| crystal | case | theory | net Bader charge on the reacting Co atom at the saddle point [e] | net Bader charge on the reacting S atom at the saddle point [e] | net Bader charge on the reacting F atom at the saddle point [e] |
|---|---|---|---|---|---|
| clean Co(0001) slab | etch step SF6(g) → F (on 3 Co) + SF5 (on 2 Co), where the SF5 is held only through its F, with no bond from its S to the surface (SF6 breaking its S-F bond), 0.84 nm² surface cell | r2SCAN+rVV10 | 0.10 | 3.36 | -0.61 |